Calculated properties

crystal	functional	remark	result
neodymium monotelluride (100) (Fm-3m) on copper antimony disulfide (001) (Pnma)	r2SCAN+rVV10	-	closest atomic contact across the interface 2.71 Å; interface dipole potential -1.68 eV
molybdenum phosphide contact on Ga$_{2}$AsSb (001)	r²SCAN	-	interface energy 1.15 J/m^2
germanium/AlSb0.25P0.75 heterojunction on AlSb0.25P0.75(110)	HSE06 + spin-orbit coupling	-	ΔE$_{v}$ (Ge relative to AlSb0.25P0.75) 1.061 eV; calculated E$_{g}$(Ge) 0.697 eV; calculated E$_{g}$(AlSb0.25P0.75) 1.536 eV
Pnnm InS(010) on P21/c Ba3P14(10-1)	r2SCAN+rVV10 with HSE06 band edges	-	ΔE$_{v}$ (InS relative to Ba$_{3}$P$_{14}$) -0.43 eV; ΔE$_{c}$ (InS relative to Ba$_{3}$P$_{14}$) -0.98 eV
AuSn (10-10) (P6$_{3}$/mmc) on copper indium sulfide (101) (I-42d)	r2SCAN+rVV10	this method failed a lab check: work of separation	work of separation 0.87 J/m^2
Na(110) on TiO2(001) (brookite structure)	r2SCAN+rVV10 with HSE06 band edges	-	φ$_{Bn}$ 0.31 eV
ScGa$_{3}$ contact on germanium (111)	r2SCAN with HSE06 band edges	this method failed its lab check	φ$_{Bn}$ 0.48 eV; φ$_{Bp}$ 0.17 eV
a-SiO$_{2}$/predominantly crystalline HfO$_{2}$ with an oxide dipole layer of Tb	r2SCAN with HSE06's opening	a learned potential made the glass; 4f levels left out	calculated band gap of the slab 4.952 eV